First-principles data

We ran HSE06@PBE on HfZr3O8 in #25 and found that its calculated Eg is 6.18 eV. When Ta3NbO10 in #6 (+1% biaxial strain in the (001) plane) is calculated with DFT (PBE), the calculated Eg is 2.08 eV.